Simulation summary

## gaseous BCl2(NiPr2)
PBE0-D3(BJ) results
electric dipole moment: 3.36 D
HOMO energy level: -7.40 eV
computed HOMO–LUMO gap: 7.10 eV
vibrational zero-point energy: 534.7 kJ/mol
absolute entropy at 298 K (standard state): 454 J/(mol K)
harmonic frequency of the mode with the highest IR intensity: 1358 cm^-1

## gaseous AlH2(CH3O)
ωB97X-D3(BJ) results
dipole moment μ: 1.04 D

## gaseous [AlHMe2]2
PBE0-D3(BJ) results
electric dipole moment: 0.01 D
HOMO energy level: -7.68 eV
computed HOMO–LUMO gap: 7.29 eV
vibrational zero-point energy: 418.9 kJ/mol
absolute entropy at 298 K (standard state): 444 J/(mol K)
harmonic frequency of the mode with the highest IR intensity: 1455 cm^-1

## free pair of neutral helium and krypton atoms, μ < 0 if Kr is δ−, lowest-energy electronic solution found
scalar-relativistic r2SCAN results
dipole moment at a separation of 0.07 Å: 1.02 D
dipole moment at a separation of 0.1 Å: 0.49 D
dipole moment at a separation of 0.125 Å: 1.67 D
dipole moment at a separation of 0.15 Å: 2.90 D
dipole moment at a separation of 0.2 Å: 3.24 D
dipole moment at a separation of 0.25 Å: 3.15 D